Calculated properties

Within r2SCAN, wurtzite CdSe (P6₃mc) containing 1.1×10²¹ cm⁻³ of In on the Cd site (6.25% substitution) (periodic array of neutral dopants, at the undoped r2SCAN+rVV10 lattice, no spin-orbit coupling) (remark: not checked against measurements) is found to have a mean energy of the In s level in the conduction band (above the valence band edge) of 2.39 eV, a bottom of the In s level in the conduction band (above the valence band edge) of 1.86 eV, a top of the In s level in the conduction band (above the valence band edge) of 2.70 eV, a filling of the In s level in the conduction band of 25 % and a share on In of the In s level in the conduction band of 36 %.